DFT results

DD-PBE0 + transition-state theory with r²SCAN prefactors predicts that H_i defect in amorphous In-Ga-Zn oxide, cation ratio In:Ga:Zn = 4:1:1 (remark: a learned potential made the glass; the activation energy is too high, to judge by measurements) has a standard deviation over samples of the activation energy of the defect's diffusivity (charge +1, 100 to 400 °C) of 0.26 eV. r2SCAN meta-GGA gives Ar at an interstitial site (Arᵢ) in cubic Ir-Al compound IrAl [Pm3̄m, No. 221] (most favorable position, Ar surrounded by 4 Al and 2 Ir atoms) (remark: the real crystal is probably full of vacancies, unlike this ideal one) a vibrational energy ħω of Ar in the fixed host (lowest of three modes) of 39 meV, a vibrational energy ħω of Ar in the fixed host (middle of three modes) of 40 meV and a vibrational energy ħω of Ar in the fixed host (highest of three modes) of 47 meV. HSE06 hybrid DFT gives Co on Si's site near the interface of pseudomorphic Si0.75Ge0.25 on Si(001) (2.1 Å into the Si₀.₇₅Ge₀.₂₅ from interface 1, site bonded to 4 Si) (remark: one site in one model; this method missed its lab check) an isotropic Co-59 hyperfine coupling of the atom with the most spin (charge state -2) of -97.8 MHz. HSE06 ΔSCF on r²SCAN geometries predicts that a Zn atom (neighbours O at 1.94, 1.97, 2.08 and 2.22 Å; H at 1.75 Å; nearest metal Zn at 2.81 Å; 1.75 Å from the defect) at interstitial H (charge -1; as H on metal; nearest metals Zn at 1.8 Å, In at 2.0 Å, In at 2.1 Å, Zn at 2.9 Å and Zn at 2.9 Å) in In-Zn-O in the amorphous phase (In:Zn at. ratio 1:2) (remark: not checked against measurements; a learned potential made the glass; usually not the lowest form at this charge; includes a lasting rearrangement of the glass; without the cell's charged background, about 0.2 eV higher per unit of positive charge) has a core-level Zn 2p binding-energy shift (relative to its element's mean in the defect-free film) of 0.01 eV. r²SCAN on HSE06 geometries predicts that N on O's site next to interstitial H in MgO [Fm-3m] (charge -1, spin 1/2, about Cs symmetry, nucleus: N with 6 Mg at 2.03 to 2.06 Å, part of the defect, 3.43 Å from the atom with the most spin) (remark: this charge is never the stable one; in a test radical the isotropic part was over 25% off the all-electron value) has an isotropic ¹⁴N hyperfine coupling a of -0.41 MHz and an axial ¹⁴N hyperfine coupling b (A∥ = a + 2b) of 0.05 MHz. r2SCAN meta-GGA gives Cl at an interstitial site (Clᵢ) in hexagonal molybdenum phosphide MoP [P6̄m2, No. 187] (most stable position, Cl coordination: 3 Mo + 6 P, Cl source: Cl₂(g)) (remark: not checked against measurements) a solution energy (without zero-point energy) of 6.42 eV and a solution energy (with zero-point energy) of 6.48 eV. PBE0-D4//rev-vdW-DF2 predicts that the sublimation 1/2 Li2(hmds)2(C5H10O)2(s) → LiC11H28NOSi2(g) (C5H10O has SMILES C1CCOCC1) (molecular solid, P21/c, 4 f.u. per primitive cell) (remark: the same calculation in rev-vdW-DF2 missed its lab check on differences between like compounds) has a static sublimation energy (no vibrations) of 159.7 kJ/mol and a sublimation enthalpy at 298 K (estimated as the static energy minus 2RT) of 154.7 kJ/mol. optB86b-vdW on r²SCAN geometries gives a Pt-for-Ni substitution (Pt_Ni) in cubic nickel silicide NiSi₂ [Fm3̄m, No. 225] (remark: not checked against measurements) a solution energy (against bulk Pt and bulk Ni) of 0.07 eV. rev-vdW-DF2 gives the transition state for diffusion of F into the Rh(100) surface (the most weakly bound atom of an adsorbed layer of 10.4 F atoms/nm² (6 per cell), with the others left on the surface, between its most stable site up to 2.15 Å deep and that 2.15 to 4.3 Å deep) (remark: rough, as the saddle is mainly a motion of other atoms; the saddle leads to a state with a displaced host atom; the saddle leads to a state with another adatom moved) a vibrational frequency of F in the fixed host (lower of two modes across the path) of 402 cm⁻¹ and a vibrational frequency of F in the fixed host (higher of two modes across the path) of 429 cm⁻¹. LAK on r²SCAN geometries predicts that GaSb (F-43m) with Ge on 1.56% of the Ga sites (2.7×10²⁰ cm⁻³) (periodic array of neutral dopants, at the undoped r2SCAN+rVV10 lattice, no spin-orbit coupling) (remark: the same calculation in HSE06 missed its lab check; the sampled k-points may miss some valleys) has a rise of the absorption edge (undoped host with as many electrons in jellium) of 0.384 eV, an optical effective mass (undoped host with as many electrons in jellium) of 0.162 m_e and a unscreened plasma energy (undoped host with as many electrons in jellium) of 1.53 eV. ωB97M-V/C-PCM//B3LYP-D4 gives the wet H₃PO₄ etch of the Si-O bond in SiH(CH₃)₂-OSiH₃, a cluster representing a silylated oxide or low-k film (adduct-free direct pathway, 1 M etchant, 3 added explicit waters) (remark: this method missed its lab check) a Gibbs energy of the reactant complex relative to the separated reactants (25 °C) of 31.0 kJ/mol, a Gibbs energy of the transition state relative to the separated reactants (Si-O forms, Si-O breaks and 2 H transfers, 25 °C) of 94.7 kJ/mol and a Gibbs energy of the product complex relative to the separated reactants (25 °C) of 20.8 kJ/mol. TASK on r²SCAN geometries predicts that Sn-substituted InSb (F-43m, 6.25% Sn occupancy on the In site, 9.0×10²⁰ cm⁻³) (periodically repeated neutral impurity, at the pure host's r2SCAN+rVV10 lattice constants, SOC not included) (remark: the same calculation in HSE06 missed its lab check) has a rise of the absorption edge (undoped host with as many electrons in rigid bands) of 1.219 eV, an optical effective mass (undoped host with as many electrons in rigid bands) of 0.215 m_e and a unscreened plasma energy (undoped host with as many electrons in rigid bands) of 2.40 eV. HSE06 at r²SCAN's lattice gives the Zn–N complex (Zn_In–N_O) in bixbyite In₂O₃ [Ia3̄, No. 206] (charge state +3, C1 symmetry) a mean distance from N to 2 O neighbours (for the defect's N) of 1.324 Å. LAK on r²SCAN geometries predicts that an O atom (bonded to 2 Ga and 1 Zn at 1.81 to 1.98 Å) in Ga-Zn-O in the amorphous phase (Ga:Zn at. ratio 2:1) (defect-free, melt-quenched sample 4) (remark: such values missed their lab check; a learned potential made the glass) has a quadrupole coupling C_Q of ¹⁷O of 4.75 MHz. r²SCAN on HSE06 geometries gives the O–Nb complex (Oᵢ–Nb_Hf) in monoclinic HfO₂ [P2₁/c, No. 14] (charge -2, spin 1/2, about C1 symmetry, nucleus: Nb with 8 O at 2.03 to 2.37 Å, part of the defect and with the most spin) (remark: transition-metal guests' couplings missed their lab check; much of the isotropic part may be the PAW potential's error; the PAW potential put a test molecule's isotropic part far off; the orbital term is left out, and may be large; in a test radical the isotropic part was over 25% off the all-electron value) an isotropic ⁹³Nb hyperfine coupling a of -258 MHz. optB88-vdW//rev-vdW-DF2 gives the reaction Zr(CH3NCH2)(N(CH3)2)2(Cp)* → Zr(N(CH3)2)2(Cp)* + CH3NCH2* on Al-terminated D023-ZrAl3(110) (remark: the same calculation in rev-vdW-DF2 missed its lab check) an activation barrier from the adsorbed reactant of 0.73 eV. PBEsol + non-self-consistent spin-orbit coupling on rescaled r²SCAN geometries predicts that a self-supporting film (orientation (111), thickness 0.71 nm) of cubic Au [Fm3̄m, No. 225] (3 atomic layers thick, top surface covered by an ordered nitrogen overlayer at 6.8 atoms nm⁻², T = 300 K, current ∥ [12̄1]) (remark: not checked against measurements) has a ballistic conductance per width (Fermi level shifted by -0.2 eV) of 5.63 G₀/nm, a ballistic conductance per width (Fermi level shifted by -0.1 eV) of 5.77 G₀/nm, a ballistic conductance per width (Fermi level shifted by +0.1 eV) of 5.06 G₀/nm and a ballistic conductance per width (Fermi level shifted by +0.2 eV) of 4.45 G₀/nm. DFT (PBEsol) gives a 2-atom rhenium cluster adsorbed on θ-TaN(0001) whose next N sites are all filled by NH (minimum-energy configuration found, non-reacted with the surface) (remark: the same calculation in r2SCAN+rVV10 missed its lab check; rests on an intact structure that is metastable against reacting with the surface; an idealized termination) a binding energy per atom against isolated adatoms (positive if bound) of 0.60 eV, an energy to detach one atom as an isolated adatom of 1.19 eV, an energy per atom relative to the bulk metal of 4.12 eV and a binding energy per atom against free atoms (positive if bound) of 4.67 eV. TASK on r²SCAN geometries gives germanium (space group Fd-3m) substitutionally doped with vanadium to 3.4×10²⁰ atoms/cm³ (0.781 atomic percent) (periodically doped with neutral impurities, r2SCAN cell parameters from before doping, excluding SOC, CB edge read at the L point) (remark: the same calculation in HSE06 missed its lab check) a rise of the absorption edge (undoped host with as many holes in jellium) of 0.449 eV, an optical effective mass (undoped host with as many holes in jellium) of 0.250 m_e and a unscreened plasma energy (undoped host with as many holes in jellium) of 1.37 eV. optB86b-vdW on r²SCAN geometries predicts that a vanadium-for-Si substitution in cubic nickel silicide Ni₃Si [Pm3̄m, No. 221] (rich limits from the elemental reference phases or the onset of spontaneous vacancy formation, neglecting secondary compound phases) (remark: not checked against measurements) has a solution energy (Ni-rich, V from bulk V) of -0.94 eV and a solution energy (Si-rich, V from bulk V) of 0.86 eV. HSE06 on r²SCAN+rVV10 geometries predicts that B3-type AlN with cation-site occupancies of 12.5% Ga and 12.5% Gd (zero stress, one Al₃₆Ga₆Gd₆N₄₈ special quasirandom structure (SQS)) (remark: not checked against measurements) has an energy relative to the wurtzite phase of 45.8 meV per formula unit. DD-r²SCAN predicts that a C-for-Si substitution (C_Si) in beta-Si₃N₄ [P6₃/m, No. 176] (net magnetization 1 μB (q = -3), 0 μB (q = -4)) (remark: one charge is never the lowest (negative U); it has rearranged away from the named sites; the same atoms are lower as another defect; an unsure charge correction; such values missed their lab check) has an emission width at 0 K (hole capture at charge -4) of 0.64 eV. r2SCAN meta-GGA gives cubic Ag [Fm3̄m, No. 225] (under (111)[11̄0] shear, all other stress components relaxed) a shear modulus (at small strain) of 18.4 GPa. r²SCAN+rVV10 predicts that a 3-atom Bi cluster on H-terminated Ru(0001), H in fcc sites at full monolayer coverage (not reacted with the substrate) (remark: this method missed its lab check) has an energy of the heaped or upright form less the flat-lying form of 2.51 eV.